DFT results

At the r2SCAN+rVV10 level, a C atom (bonded to 3 H and Al) of intact adsorbed AlMeCl2 on (101)-oriented α-cristobalite SiO2 with a single-silanol surface concentration of 4.9 × 10¹⁴ cm⁻² (coverage 0.61 per nm²) shows an interatomic distance between bonded C and H atoms of 1.09 Å, an interatomic distance between bonded C and Al atoms of 1.93 Å and a height relative to the topmost heavy atom of the surface before adsorption of 2.8 Å. At the rev-vdW-DF2 level, CH2CCHC adsorbed on the Ru(10-15) surface shows a d(C_ads–Ru_surf), shortest of 1.99 Å, a d_max(C-C) within the adsorbate of 1.44 Å and a largest C-H bond length inside the adsorbate of 1.10 Å. At the PBE0-D3(BJ)/SMD//B3LYP-D4 level, the reaction in which OH⁻, accompanied by N(CH3)4⁺, splits the Si–N bond of the silicon nitride model fragment SiF3-N(SiH3)2 in an aqueous medium (3 further explicit waters, etchant at 1 mol/L, its parts already together, associative path) (remark: this method missed its lab check; ωB97M-V's Si-N barriers are far below those from measured etch rates) shows an overall free-energy barrier ΔG‡ (25 °C, largest climb from the reactants or any earlier minimum) of 76.9 kJ mol⁻¹ and a lg(k/s⁻¹) per bond from Eyring theory at 25 °C and c(preassociated etchant) = 1 mol/L of -0.7. At the rev-vdW-DF2 level, AlH(iPr-amd) adsorbed on Cu(111) (iPr-amd: N,N'-diisopropylacetamidinate) (remark: this method missed its lab check) shows an E_f (vs. Al(s), CH4(g), NH3(g), H2(g)) of 4.33 eV. According to r2SCAN + T-matrix and Boltzmann transport, a substitutional In impurity at the Zr site in monoclinic ZrO2 in P2_1/c, No. 14 (charge -1, no free-carrier scattering, 1e20 defects/cm³, averaged over directions) (remark: this method missed its lab check on dopants that give free carriers; the host's anharmonic force constants fit less well than usual) has a LTC at room temperature with the defect modelled solely by its mass difference ΔM of 10.7 W/mK. According to r2SCAN+rVV10 with PBEsol's Born charges and ε∞, rutile TiO2 with 1 Al for Ti and 1 interstitial H in 8 formula units (lowest arrangement found, (001) film at +2% biaxial strain, space group P1, the ideal rutile cell's axes a ≤ b, single domain at 0 K and fixed strain) (remark: this method missed its lab check; r2SCAN+rVV10 missed a lab check of how strain shifts anatase's soft mode; undoped rutile TiO2 comes out much too soft) has an induced OOP polarization at 1 MV/cm (dielectrically softer sense) of 12.39 μC/cm2 and an energy density ∫E dP on charging to 1 MV/cm in the softer of the two out-of-plane directions of 6.00 J/cm³. At the harmonic transition-state theory on r2SCAN+rVV10//rev-vdW-DF2 level, the reaction MoO(acac)2(OH)* → MoO(acac)2* + OH* on Mo(110) (acac: acetylacetonate) (remark: the same calculation in rev-vdW-DF2 missed its lab check on barriers) shows a log10(kf/s⁻¹) at 200 °C of 4.4, a log10(kf/s⁻¹) at 300 °C of 6.0, a log10(kf/s⁻¹) at 400 °C of 7.1 and a log10 of the reverse rate coefficient in s⁻¹ per surface site at 300 °C, for unit coverages of the reacting species of 0.5. At the r2SCAN-D4/SMD//B3LYP-D4 level, the aqueous cleavage of the Sn-O bond of Sn(OH)3-OSn(OH)2CH3 (a cluster model of a tin-oxo resist) by HF with H3O⁺ (3 further explicit waters, etchant at 1 mol/L, its parts already together, a path on which the metal first binds the new group) (remark: this method missed its lab check; includes the metal's uptake of water; the metal may hold too few waters; forms with a further bridge, which can be much lower, were left out) shows a Gibbs free energy change from the separated reactants to the product complex at 25 °C of -81.5 kJ mol⁻¹. At the LAK level, interstitial O in a stack of amorphous Al2O3 between W(110) electrodes (2.2 Å from the electrode's outer plane at interface 1, 8.8×10¹³ per cm²) (remark: one site in one model; includes a wider rearrangement of the stack; not checked against measurements) shows a ΔEf at the gate-electrode Fermi level, O2 molecules as reference of -4.94 eV. According to r2SCAN, a freestanding [110]-oriented nanowire, 0.62 nm in diameter, of CuAl2 in I4/mcm, No. 140 (18 atoms per repeat, as Al12Cu6, 300 K, current along the wire) (remark: not checked against measurements; magnetic here, unlike the bulk, perhaps spuriously; another spin state competes) has a G_ball (ΔEF = -0.2 eV) of 3.71 G₀, a G_ball (ΔEF = -0.1 eV) of 4.49 G₀, a G_ball (ΔEF = +0.1 eV) of 5.36 G₀ and a G_ball (ΔEF = +0.2 eV) of 5.67 G₀. At the HSE06 level, a pair made of a substitutional C impurity at the O site and a vacant O site in polar orthorhombic HfO2 in Pca2_1, No. 29 (in the lowest form on its migration path) (remark: a rival form or path lies close; not checked against measurements) shows a V_rel (q = 0) of 3.9 Å³. According to r2SCAN+rVV10, the etch step CHF3(g) → CHF2 (on 2 Co) + F (on 3 Co) (CHF3 breaking its C-F bond) on bare Co(0001) (0.84 nm² cell) has a F-C separation at the saddle point (bond broken in the reaction) of 1.96 Å and a lower bound on the imaginary-mode wavenumber of the transition state of 413 cm-1. At the HSE06 on r2SCAN geometries level, an In atom (bonded to 6 O; 2.63 Å from the defect) at interstitial H (charge -1; as a hydroxyl; nearest metals Zn at 2.3 Å, Zn at 2.5 Å, In at 2.6 Å, In at 2.6 Å and Ga at 3.0 Å) in a-InGaZnO4 cooled at a rate of 3 × 10¹² K/s (remark: such values missed their lab check, which had only other elements; a learned potential made the glass; it may ionize in a larger cell; metals trap two of the electrons, and in HSE06 such forms are almost never as stable as charge +1) shows a ¹¹⁵In NQCC (C_Q) of 216 MHz. At the ωB97M-V//ωB97X-D3(BJ) level, the gas-phase dissociation Rh(acac)(C4H6)⁺ → Rh(acac)⁺ + 1,3-C4H6 (acac: acetylacetonato, ligand: butadiene) (remark: not checked against measurements) shows an energy of dissociation at 0 K of 2.68 eV. At the r2SCAN + T-matrix and Boltzmann transport level, interstitial Cu in 3C-SiC in F-43m, No. 216 (charge +1, no free-carrier scattering, 1e20 defects/cm³) (remark: this method missed its lab check on dopants that give free carriers; the defect's scattering is probably a little low; may not be converged in the phonon mesh) shows a reduction in lattice thermal conductivity at room temperature of 55 % and a defect-induced thermal resistivity at room temperature of 2.4 m K/kW. At the r2SCAN-D4//PBE0-D3(BJ) level, the gas-phase reaction iPr-dad → CH3CH(CH3)NCHCHNH + CH3CHCH2 (iPr-dad: 1,4-diisopropyl-1,4-diazabutadiene) (remark: not checked against measurements) shows a ΔrH(298 K) of 98.4 kJ mol⁻¹. At the PBEsol (partly with r2SCAN force constants) + T-matrix and Boltzmann transport level, a substitutional Mg impurity at the Ge site in zinc-blende GeSi (ordered model, charge -2, no free-carrier scattering) (remark: the same calculation in r2SCAN missed its lab check on dopants that give free carriers; the change in the bonds probably reaches beyond the atoms calculated; the real, disordered material conducts heat much less well) shows a defect concentration for a 10% reduction in lattice thermal conductivity at room temperature of 3.3e+18 cm⁻³ and a defect concentration for a 50% reduction in lattice thermal conductivity at room temperature of 5.7e+19 cm⁻³. At the ωB97M-V/SMD//B3LYP-D4 with no outer waters level, aqueous [Sn(H2PO4)(OH)3(H2O)2] (octahedral, singlet, ligand bound by 1 phosphoryl O, protonated at phosphoryl O ×2; ligand, in any protonation state: phosphate) shows an IAO partial charge of Sn of 1.98 e, an intrinsic atomic orbital (IAO) charge of the H2PO4 ligand of -0.87 e, a mean IAO partial charge on the H₂O ligands of 0.20 e, a mean IAO partial charge on the OH ligands of -0.51 e and a partial charge on the most positive H atom from intrinsic atomic orbital analysis of 0.449 e. According to RPBE, migration of the N interstitial in cubic TiC (path: the lowest for long-range travel) (remark: a rival form or path lies close; not checked against measurements) has a lowest principal value of the elastic dipole difference, saddle point minus orientation-averaged ground state (positive = expansive) of -5.4 eV, an intermediate principal value of the saddle-point elastic dipole tensor relative to the orientation-averaged ground state (positive = expansive) of 3.9 eV and a highest principal value of the activation elastic dipole tensor (saddle point minus orientation-averaged ground state, positive for expansion) of 10.0 eV. At the HSE06 on r2SCAN geometries level, an O atom (bonded to 3 In and 1 Zn; 3.99 Å from the defect) at an O vacancy (charge +2; the missing O was bonded to 2 In, 1 Ga and 1 Zn; nearest metals In at 2.1 Å, In at 2.3 Å, Ga at 2.4 Å, Zn at 2.9 Å and Ga at 3.3 Å) in amorphous multicomponent oxide with In, Ga and Zn cations in a mole ratio of 3:1:2 (remark: such values missed their lab check; a learned potential made the glass; includes a lasting rearrangement of the glass; the sign means little, as η is near 1) shows a C_Q (e²qQ/h) of ¹⁷O of -2.25 MHz. At the transition-state theory on optB88-vdW//r2SCAN+rVV10 level, the reaction MoO2Cl2 → MoO2Cl* + Cl* at a full inhibitor layer of (dimethylamino)trimethylsilane (bound by SiMe3(NMe2) → SiC5H14N* + ½ H2; 1.8 per nm²), less one molecule per cell, on clean Pt(111) (1.67 nm² cell, gas at 10 Pa) (remark: not checked against measurements; an unconfirmed saddle; the product can fall back, so it assumes a further step that takes 1 s; with estimated vibrations) shows a log10(r_net / s⁻¹) per site at 250 °C, competing reactions neglected of 3.3, a log10(r_net / s⁻¹) per site at 400 °C, competing reactions neglected of -0.3 and a log10(r_net / s⁻¹) per site at 550 °C, competing reactions neglected of -2.6. According to ωB97X-D3(BJ), gaseous BH2(vinyl)⁻ (doublet, anion of: vinylborane) has a Hirshfeld charge of the boron atom of -0.18 e, a Hirshfeld charge per terminal H on the central B atom of -0.13 e, a Hirshfeld partial charge on the CH=CH2 group of -0.54 e, a B Hirshfeld spin population of 0.43, a Hirshfeld spin population on each terminal H atom bonded to the central B of 0.03 and a Hirshfeld spin population on the ethenyl ligand of 0.50. At the r2SCAN level, Ru on C's site in Ta2AlC in P63/mmc (remark: not checked against measurements) shows a solution energy of Ru relative to bulk Ru and diamond of 7.20 eV. According to PBE0-D3(BJ)//ωB97X-D3(BJ), the gas-phase DEA reaction TiOI + e⁻ → TiO⁻ + I (remark: not checked against measurements) has a minimum energy thermochemically required for the reaction at 0 K of 2.20 eV.